Computed values

DD-PBE0 on HSE06 geometries gives a substitutional Mg atom in cubic C [Fd-3m, cubic] (0 charge state, spin-1, near-C_3v symmetry) a net spin on all the C atoms of 1.88 electrons and a net spin on all the Mg atoms of 0.13 electrons.

HSE06 predicts that C on Si's site next to P on Si's site in alpha-quartz SiO2 [P3221] (charge 0, spin 1/2, about C1 symmetry) (remark: this charge is never the stable one) has a net spin on all the C atoms of 0.66 electrons, a net spin on all the O atoms of 0.31 electrons, a net spin on all the P atoms of 0.00 electrons and a net spin on all the Si atoms of 0.03 electrons.

PBEsol on HSE06 geometries predicts that Ge on Si's site next to a vacancy of C in 4H-SiC [P63mc] (4H polytype, charge +1, spin 1/2, on the hexagonal site of Si and the quasi-cubic site of C, about Cs symmetry) has a net spin on all the C atoms of 0.32 electrons, a net spin on all the Ge atoms of 0.14 electrons and a net spin on all the Si atoms of 0.54 electrons.

r2SCAN on HSE06 geometries predicts that Ga on Si's site next to interstitial C in diamond cubic Si [Fd-3m] (charge 0, spin 1/2, about C2v symmetry) has a net spin on all the C atoms of 0.61 electrons, a net spin on all the Ga atoms of -0.01 electrons and a net spin on all the Si atoms of 0.40 electrons.

HSE06 gives a substitutional C impurity at the La site in A-La2O3 (Q = +3, S = 1, ~C1) (remark: a lower, rearranged state exists; not fully relaxed) a net spin on all the C atoms of 0.00 electrons, a net spin on all the La atoms of 0.00 electrons and a net spin on all the O atoms of 2.01 electrons.

PBEsol on HSE06 geometries gives C on N's site next to interstitial O in β-Si3N4 [P63/m] (charge +2, spin 1/2, on the N site with 3 Si at a mean 1.73 Å, about C1 symmetry) a net spin on all the C atoms of 0.62 electrons, a net spin on all the N atoms of 0.22 electrons, a net spin on all the O atoms of 0.05 electrons and a net spin on all the Si atoms of 0.10 electrons.

PBEsol on HSE06 geometries predicts that a complex of a substitutional C impurity at the O site and a vacancy on the O sublattice in monoclinic Hf1 O4 Zr1 [Pc, monoclinic] (polar orthorhombic phase, Hf and Zr in alternate (001) planes, charge -1, spin 1/2, on the O site with 1 Hf and 2 Zr at a mean 2.11 Å and the O site with 2 Hf and 2 Zr at a mean 2.19 Å, about C1 symmetry) (remark: this charge is never the stable one) has a net spin on all the C atoms of 0.06 electrons, a net spin on all the Hf atoms of 0.19 electrons, a net spin on all the O atoms of 0.29 electrons and a net spin on all the Zr atoms of 0.46 electrons.

PBEsol on HSE06 geometries predicts that C on N's site next to a vacancy of N in Si2N2O [Cmc21] (charge -1, spin 1/2, about C1 symmetry) has a net spin on all the C atoms of 0.00 electrons, a net spin on all the N atoms of 0.21 electrons, a net spin on all the O atoms of 0.07 electrons and a net spin on all the Si atoms of 0.72 electrons.